Calculated properties

Compound, Space group, System, Theory, Result
BeSnAsP, "I2₁2₁2₁, orthorhombic", "(110) slab, terminated by As over BeSn, from the bulk band edges", hybrid DFT (HSE06), CBM depth below vacuum 3.95 eV
MgHf₂O₅, "Cmcm, orthorhombic", -, r2SCAN with HSE06 band edges, p-type pinning level above the valence band edge 2.19 eV; n-type doping limit below the CBM 0.74 eV